Compound; Symmetry; System; Functional; Calculated smallest direct gap [eV]; experiment
BrH4ILiNaO2; Pm, no. 6; at 8 GPa; HSE; 5.459; -
wurtzite AlN; P6_3mc, no. 186; +4.5% shear strain between [1-100] and [11-20]; r²SCANh; 5.630; unstrained AlN (P63mc): band gap 6.02 eV